Computed values

| Compound | Case | Theory | Remark | Result |
|---|---|---|---|---|
| dissociation of adsorbed NO into adsorbed N and O on Al-terminated NiAl(100) | - | RPBE//rev-vdW-DF2 | - | activation barrier from the adsorbed reactant 0.04 eV |
| reaction Ir(C2H4)2(acac)* → Ir(C2H4)(acac)* + C2H4* on Ir(211) precovered with 5.5 H per nm² | 1.82 nm² cell, acac: acetylacetonate | RPBE//rev-vdW-DF2 | DFT didn't follow the whole path; the reactant is unbound in this method, so this means little | activation barrier from the adsorbed reactant 0.26 eV |
| reaction Rh(Me-amd)(CO)2* → Rh(Me-amd)(CO)* + CO* on Rh(111) precovered with 6.4 CH3 per nm² | 1.57 nm² cell, Me-amd: N,N'-dimethylacetamidinate | rev-vdW-DF2 | this method missed its lab check on clean surfaces' barriers; the saddle has no imaginary mode on a rigid slab | activation barrier from the adsorbed reactant 0.13 eV; energy of the transition state less that on the clean surface, both relative to the gas 1.00 eV |
| the reaction CH3OH* → CH2OH* + H* on Ru(10-15) precovered with 1.8 (Cp) per nm² | 1.69 nm² cell | r2SCAN+rVV10//rev-vdW-DF2 | the same calculation in rev-vdW-DF2 missed its lab check on clean surfaces' barriers; the barrier may be too high, as the path starts above the reactants' lowest state | activation barrier from the adsorbed reactant 0.60 eV; reverse activation barrier from the separately adsorbed products 1.01 eV |